We ran HSE06 on MoTaW4 (space group Cmmm) and found that its volume is 16 Å^3/atom.

We ran PBEsol on Cs3KAu2AsP (space group Pm) (remark: doubtful) and found that its static ε_r is 14.

We ran r2SCAN on Y3In2Sc2N7 (space group R3m) and found that its enthalpy of formation is -1.4 eV per atom.

When Sc9Hf2Zr (space group Immm) is calculated with HSE06, the N(E) within ~0.4 eV of E_F is 1.246 states/eV per atom and the Sc3Zr–Sc3Hf mixing energy (I4/mmm endmembers as reference) is 0.479 meV/atom.

We ran LDA on GeZr4S3Se7 (space group P3m1) (on the lattice of HfZr4S3Se7) (remark: doubtful: the gap is so narrow that the bands may be crossed or inverted) and found that its calculated smallest direct gap is 0.444 eV.

We ran r2SCAN on AuK5I2Br2 (space group Cm) and found that its static ε_r is 5.

We ran PBEsol on Ag3Pt (space group Pm-3m) (-1% biaxial strain in the (111) plane) and found that its lowest ω_opt(Γ) (< 0 if imaginary) is 118.6 cm-1.

When BiSn2Ca (space group P4/mmm) is calculated with SOGGA (remark: doubtful), the mean Fermi velocity ⟨v_F⟩ is 7.033 10⁵ m/s.

We ran MACE-MPA-0 (machine-learned potential) on CdCaSe2 (space group P4/mmm) and found that its enthalpy of formation is -1.2 eV per atom.

We ran PBEsol on RbCs3S2 (space group P-4m2) (at 0.5 GPa) and found that its lowest ω_opt(Γ) (< 0 if imaginary) is 41.09 cm-1, its average high-frequency dielectric constant is 3.613, its long-wavelength index of refraction (isotropic average) is 1.901 and its birefringence (n_e − n_o) is -0.001.

We ran vdW-DF-cx on Zn4Ag2Au4SrBa (space group C2/m) (at 6 GPa) and found that its N(E) within ~0.4 eV of E_F is 0.346 states/eV per atom.

When Ga3LuY3B (space group Cm) is calculated with r2SCAN (remark: doubtful: two programs disagree under PBEsol), the mean B–neighbor distance (2 nearest neighbors) is 2.281 angstrom and the mean Ga–neighbor distance (2 nearest neighbors) is 2.477 angstrom.